MnBaF₄ (space group Cmc2₁) by r²SCAN0 -> calculated energy band gap 6.45 eV